Simulation summary

Task: estimate the r²SCAN+rVV10 result for orthorhombic potassium palladium selenide K$_{2}$Pd$_{3}$Se$_{4}$ [Fddd, #70].
Answer: electron effective mass along the c axis 0.59 m_e, electron mass parallel to the b-axis 0.69 m_e and a-axis electron effective mass 1.2 m_e

Q: What does r²SCAN+rVV10 give for monoclinic CsScP$_{2}$Se$_{4}$S$_{3}$ [C2, #5]?
A: The effective mass of conduction electrons along a direction inclined 4° to the reciprocal lattice vector a* is 0.36 m_e, the electron mass parallel to the b-axis is 0.66 m_e and the effective mass of electrons at an angle of 4° to the crystallographic c axis is 3.6 m_e.